Within r2SCAN meta-GGA, Bi$_2$GaBa (C2/c) is found to have a ⟨ε$_2$^inter⟩ (λ = 800–2500 nm) of 16.4, a ⟨σ$_{abs}$⟩/V over the 700–1350 nm band for a small sphere in H₂O of 4.6 μm² per μm³ and a ⟨σ$_{abs}$⟩/V over the 400–700 nm band for a small sphere in H₂O of 12.7 μm² per μm³. Within r2SCAN meta-GGA, D0a Ni$_3$Ta is found to have a formation enthalpy of -0.34 eV/atom. Within r2SCAN meta-GGA, RhRe$_3$ (P6$_3$/mmc) is found to have a shear modulus of 190 GPa and an elastic modulus (E) of 484 GPa. Within phonons alone in PBEsol, with the spins held in order, at 300 K, RuCo$_5$ (Amm2) is found to have an electronic mean free path ℓ (300 K, phonon scattering only) of 4.6 nm and a phonon-limited electrical resistivity at 300 K of 19.47 μΩ-cm. Within r2SCAN+U, MoNb$_2$O$_6$ (P2/c) is found to have a bulk modulus B of 187 GPa. Within r2SCAN meta-GGA, the (110) surface plane of Zr$_3$Te (I$\bar{4}$) is found to have a work function φ of 3.22 eV. ZnWTi (P4/nmm) was studied in r2SCAN meta-GGA, where its net magnetization equals 0.00 Bohr magnetons per atom. V$_3$Cu$_5$RbO$_{13}$ (P$\bar{1}$) (temperature: 300) was studied in Boltzmann equation in r2SCAN+U, where its average frequency-normalised phonon broadening at 300 K at the r2SCAN+U level equals 4.1 % and its off-diagonal share of the phonon thermal conductivity at 300 K in an r2SCAN+U BTE calculation equals 32.68 %. Within HSE06 hybrid DFT, tungsten trioxide (P2$_1$/c) (temperature: 300) is found to have a phonon thermal conductivity in the direction of highest conductivity at 300 K from HSE06 Boltzmann transport calculations of 10.23 W/m·K, an average lattice thermal conductivity without isotope scattering at 300 K from the Boltzmann transport equation using HSE06 of 7.88 W/m·K, a HSE06-BTE ratio of four-phonon to total scattering for heat-conducting modes at T = 300 K of 8.7 %, a cutoff MFP giving half of the total lattice thermal conductivity at 300 K by the BTE with the HSE06 hybrid functional of 8.8 nm, a BTE-calculated a-axis lattice thermal conductivity κ$_L$ at T = 300 K at the HSE06 level of 10.23 W/m·K and a lattice contribution to the thermal conductivity along b at 300 K (Boltzmann transport, HSE06 hybrid functional) of 8.22 W/m·K. MnBaS$_2$ (Pnma) was studied in HSE06 hybrid DFT, where its computed lowest direct bandgap equals 2.83 eV. Within r2SCAN meta-GGA, K2MgTe2 (Ibam) is found to have a bulk modulus B of 18 GPa. Within r2SCAN meta-GGA, trimanganese silicide (Fm$\bar{3}$m) is found to have a formation enthalpy of -0.20 eV/atom. When it is measured, the formation enthalpy is -103 kJ/mol (298 K). Within r2SCAN+rVV10, Pd$_3$La$_4$Te (P6$_3$/mmc) is found to have a shear modulus of 24 GPa and an elastic modulus (E) of 63 GPa. L10 GaMn was studied in vdW-DF-cx, where its calculated density equals 8.01 g/cm³, its decomposition energy ΔE$_d$ (compound minus competing phases) equals 13 meV/atom and its density of states at the Fermi level equals 0.45 per eV per atom. Within r2SCAN, without spin-orbit coupling, over all directions, sodium thiocyanate (Pnma) is found to have an electron effective mass m* of 1.46 m_e. Within Boltzmann equation in PET-OMat, on a structure that the potential relaxed and DFT didn't, ScGd$_3$O$_6$ (R$\bar{3}$) (temperature: 300) (remark: without scattering by spins) is found to have a MLIP-BTE ⟨κ$_{lat}$⟩ at 300 K of 7.44 W/m·K, a maximum directional lattice thermal conductivity κ$_{lat}$ at T = 300 K (BTE with MLIP force constants) of 7.70 W/m·K, a smallest principal value of the MLIP-based BTE lattice thermal conductivity tensor at 300 K of 6.92 W/m·K, a max-to-min anisotropy ratio of the phonon thermal conductivity at 300 K from BTE calculations with a machine-learned force field of 1.11, a Tr(κ$_L$)/3 of the isotope-pure crystal at 300 K from the phonon Boltzmann equation with an ML interatomic potential of 7.48 W/m·K and a lattice contribution to the a-axis thermal conductivity at 300 K (MLFF + BTE) of 7.70 W/m·K.